{"compound": "Fe3C-type Pt3Si", "system": "Ga-for-Si substitution, 1 in 8", "method": "r²SCAN+rVV10+SOC", "density of states within about 0.4 eV of the Fermi energy [states/eV per atom]": 0.315}
{"compound": "NbMoS2Se2", "space_group": "P-1", "system": "neutral Se-on-S antisite (next to 2 Mo and 1 Nb), 24-atom cell", "method": "DFT-HSE06", "density of states within about 0.4 eV of the Fermi energy [states/eV per atom]": 0.353}
{"compound": "HfAs", "space_group": "R3m", "system": "neutral Hf self-interstitial, 28-atom cell", "method": "HISS", "density of states within about 0.4 eV of the Fermi energy [states/eV per atom]": 0.313}
{"compound": "Ta5S8", "space_group": "C2/m", "method": "r²SCAN-L", "density of states within about 0.4 eV of the Fermi energy [states/eV per atom]": 0.346}
{"compound": "SrGaSi", "space_group": "I41md", "system": "Na-for-Sr substitution, 1 in 10", "method": "DFT-PBEsol", "density of states within about 0.4 eV of the Fermi energy [states/eV per atom]": 0.437}
{"compound": "Au3Ag7Sn", "space_group": "P3m1", "system": "neutral Sn interstitial, 33-atom cell", "method": "r²SCAN+SOC", "density of states within about 0.4 eV of the Fermi energy [states/eV per atom]": 0.282}
{"compound": "In4N3P", "space_group": "P3m1", "method": "DFT-r2SCAN", "density of states within about 0.4 eV of the Fermi energy [states/eV per atom]": 0.073}
{"compound": "Mn2IrN", "space_group": "P-6m2", "system": "Fe-for-Mn substitution, 1 in 18", "method": "r²SCAN+rVV10", "density of states within about 0.4 eV of the Fermi energy [states/eV per atom]": 0.999}
{"compound": "Sc4Sb3Te", "space_group": "Cmmm", "method": "DFT-PBEsol", "density of states within about 0.4 eV of the Fermi energy [states/eV per atom]": 0.344}
{"compound": "nickel monosilicide (NiSi)", "space_group": "Pmmn", "method": "SG4", "density of states within about 0.4 eV of the Fermi energy [states/eV per atom]": 0.281}
{"compound": "Sc4RhNi2Zn", "space_group": "R-3m", "system": "Ag-for-Rh substitution, 1 in 4", "method": "DFT-PBEsol", "density of states within about 0.4 eV of the Fermi energy [states/eV per atom]": 0.713}
{"compound": "La2FeIn8", "space_group": "P4/mmm", "system": "Mn-for-Fe substitution, 1 in 4", "method": "DFT-HSE06", "remark": "not the ground state", "density of states within about 0.4 eV of the Fermi energy [states/eV per atom]": 0.377, "near-EF spin polarization [%]": -5.06, "M_tot per cell [μ_B]": 12.1, "largest local magnetic moment (spin contribution) [μ_B]": 4.366}
{"compound": "CaPtAl2", "space_group": "R3m", "system": "Cd-for-Ca substitution, 1 in 8", "method": "vdW-DF3-opt2", "remark": "doubtful", "density of states within about 0.4 eV of the Fermi energy [states/eV per atom]": 0.384}
{"compound": "Sr2AgCu3Sb4", "space_group": "P-4m2", "method": "v2-sregTM", "density of states within about 0.4 eV of the Fermi energy [states/eV per atom]": 0.305}
{"compound": "CrFe2AlC", "space_group": "P4/mmm", "system": "Mn substituting for Fe, 1 in 12", "method": "DFT-r2SCAN", "density of states within about 0.4 eV of the Fermi energy [states/eV per atom]": 0.654, "near-EF spin polarization [%]": -33.54, "M_tot per cell [μ_B]": 36.36, "largest local magnetic moment (spin contribution) [μ_B]": 2.816}
{"compound": "Hf3Ir2Au3", "space_group": "P-62m", "system": "neutral Hf antisite on the Ir site, 24-atom cell", "method": "DFT-PBEsol", "remark": "doubtful", "density of states within about 0.4 eV of the Fermi energy [states/eV per atom]": 0.594}